Calculated properties

At the RPBE level, M6C-type W$_3$Fe$_3$C(1 1 1) surface (remark: on the WFe side of (111), next to Fe and W) shows a dissociative chemisorption energy of CO with fragments on neighbouring sites at the RPBE level of -3.02 eV.